gaseous Y(NMe2)2, name: bis(dimethylamido)yttrium
functional: ωB97M-V//ωB97X-D3(BJ)
remark: not checked against measurements
electron affinity E(optimized neutral) − E(optimized anion): 0.76 eV

Si46N32C26H28 model of a-SiCN:H at 21 at% H, reaction Si-H + HCl → Si-Cl + H2 of one molecule with one Si-H bond, at one 1.5 Å bond picked as typical, with the attacked Si bonded to H at 1.50, C at 1.78, C at 1.82 and C at 1.97 Å, and the leaving H to 1 Si
functional: r²SCAN+rVV10
remark: barely checked against measurements; the glass is a bond-switching model; other bonds change too; this glass's gap and easiest reactions may be those of defects; probably about 0.2 eV too low, to judge by coupled cluster on molecules
TS energy (relative to the isolated molecule and bare glass): 0.88 eV
activation energy E_a from the lowest-energy pre-reaction state at the bond: 1.42 eV

In on As's site near the interface of HfO2 on In-terminated InAs(001), 5.0 Å into the InAs from interface 2, the lower cation-terminated (001) face of InAs against HfO2, at a site bonded to 4 In
functional: DFT-HSE06
remark: one site in one model
total spin magnetisation in charge state +3: 1 Bohr magnetons
nearest-neighbor distance of the In atom, to As, charge state +3: 2.775 Å
IAO-based partial atomic charge on In at total charge +3: 0.15 e
largest atomic Hirshfeld spin population, on In, charge state +3: 0.21 Bohr magnetons

ALD surface step IrF6* + Si* → IrF5* + SiF* on Ir(211) with 3.7 nm⁻² of preadsorbed Si, 1.09 nm² cell
functional: rev-vdW-DF2
remark: this method missed its lab check on clean surfaces' barriers; it may split as it lands; only an estimate, as no saddle converged
reaction barrier referenced to the separately adsorbed reactants: 0.54 eV